Simulation summary

Sr4PdPb in Pmn2_1; PBE; density of states within about 0.4 eV of the Fermi level: 0.597 states/eV per atom
Li3AuBr4 in I4/mmm; PBE; volume: 22.7 Å³ per atom
o-hafnia in Pca2_1, biaxial ε_∥ = +1.2%, (001) plane; PBEsol; longest distance from Hf to its first shell of neighbours: 2.249 Å; strain normal to the (001) plane: -0.746 %
V2Se5 in Pbam; PET-OMat-S (machine-learned potential); volume: 23.9 Å³ per atom
ordered Ga0.5Al0.5P in R3m; PET-OMat-S (machine-learned potential) (remark: without LO-TO splitting); highest zone-center phonon frequency: 428 cm⁻¹
ordered Li0.5K0.5F in P4/mmm; PBE; formation energy: -2.56 eV per atom
SbGaSeTe2 in R3m; PBE+D3(BJ); formation energy: -0.21 eV per atom
CdHgZnS3 in Imm2; Stillinger-Weber (force field); bulk modulus: 72 GPa
Sn2CrWTe6, two-dimensional (2D) nanosheet; PBE; work function: 4.49 eV
cadmium metastannate in R32, biaxial ε_∥ = +1.5%, (0001) plane; PBEsol; lattice constant a: 5.650 Å; lattice constant c: 14.19 Å; density: 7.090 g/cm³; mean distance to the nearest neighbour: 2.122 Å; shortest distance from Cd to its first shell of neighbours: 2.208 Å; longest distance from Cd to its first shell of neighbours: 2.487 Å [experiment: unstrained CdSnO3 (perovskite type, Pnma): density = 7.615 g/cm³ (X-ray cell volume)]
ZrWO5 in Pm; HSE06@PBE; theoretical band gap: 2.23 eV
NiCr2Se4 in Fd-3m, uniaxial [001] strain of +1.5%; PBE (remark: doubtful); density: 5.795 g/cm³; mean distance to the nearest neighbour: 2.387 Å; shortest distance from Ni to its first shell of neighbours: 2.335 Å; longest distance from Ni to its first shell of neighbours: 2.335 Å; mean transverse strain: -0.552 %